compound	symmetry	case	method	remark	result
amorphous multicomponent oxide with In, Ga and Zn cations in a mole ratio of 1:1:4	-	Zn atom (bonded to 4 O; 3.84 Å from the defect) at interstitial H (charge +1; as a hydroxyl; nearest metals Zn at 2.4 Å, Zn at 2.4 Å, Zn at 2.5 Å, Zn at 2.7 Å and In at 2.7 Å)	LAK on r2SCAN geometries	such values missed their lab check; a learned potential made the glass	quadrupole coupling C_Q of ⁶⁷Zn -7.2 MHz
the reaction CH3CH2I* → CH2CH2I* + H* on Rh(111) precovered with 3.0 PF3 per nm²	-	1.01 nm² cell	RPBE//rev-vdW-DF2	any barrier to entering the layer is left out; further bonds break past the saddle	energy of the transition state relative to the gas-phase reactant 1.21 eV
scandium-doped wurtzite ZnO (8.33% of the cation sites) with 4.17% compensating cation vacancies	-	no applied stress, one quasirandom Zn₄₂Sc₄O₄₈ supercell, lowest-energy route found for polarity inversion of 48 f.u., path unconstrained	LDA	not checked against measurements	switching barrier 44.9 meV per formula unit
[Bi(C₂O₄)₂(H₂O)₄]- in aqueous media	-	dodecahedral, singlet, ligand bound by 4 carboxyl O; ligand, in any protonation state: oxalate	ωB97M-V/SMD//B3LYP-D4 with 12 explicit outer waters	-	total intrinsic atomic orbital charge on the outer waters -0.05 e
shorted metal-ferroelectric-metal structure of Pca2_1 ZrO₂(001) with Ti-terminated TiN(111) as top and bottom electrodes	-	8 cation planes thick, rock-salt TiN strained to fit the film, abrupt single-domain model, polarization counted from cubic fluorite, with 1/2 O removed and 1/2 N added for each outermost cation at its top interface, polarized away from the top interface	PBEsol on r2SCAN+rVV10 geometries	not checked against measurements; includes any change in the interface's reconstruction	energy change from the stoichiometric interface (relative to O2 and N2 at 0 K, uncorrected) 1.95 eV per O replaced
reaction AlH(CH3)2* → AlH(CH3)* + CH3* on Al/Ni-terminated NiAl(110) precovered with 3.0 Me-amd per nm²	-	1.64 nm² cell, Me-amd: N,N'-dimethylacetamidinate	RPBE//rev-vdW-DF2	this method puts whole depositions too far uphill	reaction energy (each species adsorbed separately) -0.68 eV
monoclinic (P21/c) HfO2 with Y on 6.25% of the cation sites and H on 3.12% of the anion sites	-	stress-free, one quasi-random Hf30Y2O62H2 cell	r2SCAN+rVV10	not checked against measurements	mean optical permittivity 4.54
Au adatom on freestanding monolayer 2H-WSe₂ under 4% biaxial tensile strain	-	-	HSE06	such values missed their lab check	transition level above valence band (+1/0) 0.32 eV; transition level below conduction band (+1/0) 1.17 eV; transition level relative to the vacuum level (+1/0) -5.27 eV; transition level above valence band (0/-1) 1.73 eV; transition level below conduction band (0/-1) -0.25 eV; transition level relative to the vacuum level (0/-1) -3.86 eV
ditantalum nitride	P3̄1m	interstitial vanadium	PBEsol on r2SCAN geometries	not checked against measurements	solution energy (against bulk V) 6.61 eV
W(110) with no preadsorbed species	-	band of the Mo-O stretch of O bonded to Mo and W (one mode per cell) at the reacting site after the step MoOCl4 → MoOCl3* + Cl*, A_cell = 1.1 nm²	PBEsol	not checked against measurements; the product may have lower forms	infrared intensity (per cell, field normal to the surface) 0.1 km/mol
amorphous multicomponent oxide with In, Ga and Zn cations in a mole ratio of 10:1:1	-	In atom (bonded to 5 O; to 6 O without the defect; 2.82 Å from the defect) at interstitial H (charge +1; as a hydroxyl; nearest metals Zn at 2.5 Å, In at 2.8 Å, In at 2.9 Å, In at 3.0 Å and In at 3.0 Å)	r2SCAN	not checked against measurements; a learned potential made the glass; the structure isn't a minimum in HSE06; includes a lasting rearrangement of the glass; without the cell's charged background, about 0.2 eV higher per unit of positive charge; with the core hole its sign may differ	initial-state In 1s binding-energy shift (relative to its element's mean in the defect-free film) 0.11 eV; initial-state In 1s binding-energy shift (relative to the same atom without the defect) 0.17 eV
a free-standing (100) film of 8 cation layers cut from rock salt (Fm-3m) AlN	-	2×2 cell, with 3 H2O taken up on each face per 32 Å² cell	r2SCAN+rVV10	this method missed its lab check; it may have no barrier to the lower form; only metastable	surface energy (mean of both faces, relative to the crystal and free H2O at 0 K) -1.19 J/m2; energy change from the bare film (per H2O taken up, negative if favorable) -2.030 eV